First-principles data

Within r2SCAN molecular dynamics, a PKA on the Sb sublattice of GaSb (space group F-43m) (bonded to 4 Ga, 144-atom cell at 0 K, kicked along [-0.08 -1 -0.75], 33° from pointing at a bonded neighbour, on a line that passes 0.7 Å from the Sb atom 4.3 Å ahead, one trajectory after a recoil of 17.2 eV) is found to have a distance between the recoiling atom and its original site 7.33 fs into the recoil of 0.38 Å, a distance between the recoiling atom and its original site 11.77 fs into the recoil of 0.60 Å, a distance between the recoiling atom and its original site 16.41 fs into the recoil of 0.82 Å, a distance between the recoiling atom and its original site 24.06 fs into the recoil of 1.15 Å, a distance between the recoiling atom and its original site 35.81 fs into the recoil of 1.58 Å and a distance between the recoiling atom and its original site 51.71 fs into the recoil of 2.08 Å.
A PKA on the Si sublattice of Si2N2O (sinoite structure, axes c < b < a, bonded to 3 N and 1 O, 200-atom cell at 0 K, kicked along [-1 0.3 -0.33], 23° from pointing at a bonded neighbour, on a line that passes 0.6 Å from the O atom 1.5 Å ahead, one trajectory after a recoil of 32.6 eV) was studied in r2SCAN molecular dynamics, where its distance between the recoiling atom and its original site 37.58 fs into the recoil equals 2.11 Å, its distance between the recoiling atom and its original site 55.86 fs into the recoil equals 2.43 Å, its distance between the recoiling atom and its original site 82.77 fs into the recoil equals 2.77 Å, its distance between the recoiling atom and its original site 124.73 fs into the recoil equals 3.03 Å, its distance between the recoiling atom and its original site 185.21 fs into the recoil equals 2.90 Å and its distance between the recoiling atom and its original site 276.43 fs into the recoil equals 2.81 Å.